{"formula": "Sb4Se5S", "case": "sheet", "xc": "GGA-PBE", "mixing energy relative to isostructural Sb2Se3 and Sb2S3 sheets [meV/atom]": -2.215}